DFT results

Within r2SCAN+rVV10, a gain peak (mostly the O-H stretch of OH bonded to Hf) in the infrared difference spectrum (after less before, reacting groups only, field normal to the surface, 20 cm-1 line width) of the step Hf-O-H* + InMe3 → Hf-O-InMe2* + CH4 (earlier: HfCl4 binds at O-H and loses Cl as HCl, then H2O replaces the grafted group's Cl with OH, releasing HCl (three times)) on α-cristobalite SiO$_2$(101) surface with 4.9 single silanol groups per nm² (1.6 nm² cell) (remark: such values missed their lab check in r2SCAN+rVV10; the product may have lower forms) is found to have a harm. freq. of 3855 cm^-1.